Computed values

According to PET-OMat-S (machine-learned potential), the PdNiGeSi(110) surface (Pmm2) (4.6 Å thick) has a surface energy of 0.7 J m-2.
According to DFT-LDA, the InAlS₃(101̄0) surface (P6₃/mmc) (6.8 Å thick) has an electron affinity of 5.1 eV.
According to GGA-PBE, Be₆Te₅Se (Cm) has an average volume per atom of 22 Å³/atom.
According to HSE03, a free-standing 2D crystal of HfTiS₄ (P2/m) (2 ML) has a calculated lowest direct bandgap of 1.009 eV.
According to GGA-PBE, the SnSi₃(010) surface (Fmm2) (hydrogen-terminated film, 4.8 Å thick) (remark: doubtful: it includes the strain energy of another functional's geometry) has a surface formation energy with respect to the bulk and H₂ molecules of 0.277 J m-2.
According to GGA-PBE, YInScAlO₆ (R3) (remark: doubtful: it includes the strain energy of another functional's geometry) has a formation enthalpy of -2.9 eV/atom.
At the GGA-PBE level, Ni at the Ir position in IrCu₆Al (P4/mmm) (1/4 substitution) shows a ΔE_sub of -0.2 eV.
At the DFT-LDA level, the (10-10) surface of ZrNiAl (P-62m) (6.0 Å film) (remark: doubtful: it includes the strain energy of another functional's geometry) shows a surface energy of 2.6 J m-2.
At the revPBE+D3(BJ) level, a free-standing 2D crystal of SnGeS₂Se₂ (Cm) (layer count 1) shows a hole effective mass (harmonic mean over directions) of 0.321 m0.
At the GGA-PBE level, the Sc₂InN₃(100) surface (C2/m) (20.4 Å thick) shows an electron affinity of 3.1 eV.
According to GGA-PBEsol, Ga₃PAs₂ (P6₃mc) has an average volume per atom of 22 Å³/atom.
At the MACE-MPA-0 (machine-learned potential) level, the rutile VO₂(001) surface (5.6 Å thick) shows a surface energy of 1.1 J m-2.
According to GGA-PBEsol, Co2GeSi (P21) (remark: doubtful: it includes the strain energy of another functional's geometry) has a formation enthalpy of -0.5 eV/atom.
At the PET-OMAD-S (machine-learned potential) level, Ti₂CN (R3̄m) shows an average volume per atom of 10 Å³/atom.
At the PW91 level, the Ta₂NbRu₃(110) surface (P4/mmm) (6.5 Å thick) shows a workfunction of 4.3 eV.
According to r²SCAN, a sheet of MoWSe4 has an ionization potential of 5.4 eV.